Simulation summary

| formula | symmetry | case | theory | remark | substitution energy [eV] |
|---|---|---|---|---|---|
| tetragonal NiTiSi4 | P4/mmm | substitutional Pt impurity at the Ni site (PtNi), site fraction 1/4 | r2SCAN+rVV10 | doubtful: it includes the strain energy of another functional's geometry | -0.02 |
| trigonal Pd2Te2SeS | P3m1 | substitutional I impurity at the Se site (ISe) (site 2 of 2), site fraction 1/6 | optB88-vdW | doubtful: it includes the strain energy of another functional's geometry | 0.06 |
| rhombohedral In4PAs3 | R3m | substitutional Se impurity at the As site (SeAs) (site 1 of 3), site fraction 1/12 | DFT-PBE | doubtful: it includes the strain energy of another functional's geometry | -0.22 |
| WMoN2 | P63/mmc | Ti substituting for W, 1 in 8 | PET-OMat-S (machine-learned potential) | - | -3.06 |